{"compound": "β-Si3N4(0001) surface with 6.0 NH2 and 6.0 NH groups per nm²", "system": "Cl atom (bonded to Ta) of intact adsorbed TaCl5, coverage 0.67 per nm²", "method": "r2SCAN+rVV10", "remark": "a bond of the surface opens", "bonded Cl–Ta distance [angstrom]": 2.36, "height above the topmost non-hydrogen atom of the adsorbate-free surface [angstrom]": 4.4}